First-principles data

Q: What does optB88-vdW give for a neutral tantalum vacancy defect in ScTaO4 (space group No. 15) (24-atom supercell, referenced to the pure elements) (remark: doubtful: it includes the strain energy of another functional's geometry)?
A: The defect formation enthalpy ΔH_f is 17.0 eV.

Task: estimate the r2SCAN result for a neutral tantalum vacancy defect in TaRu3 (space group No. 221) (32-atom cell, Ta-rich growth conditions) (remark: doubtful: it includes the strain energy of another functional's geometry).
Answer: defect formation enthalpy ΔH_f 4.3 eV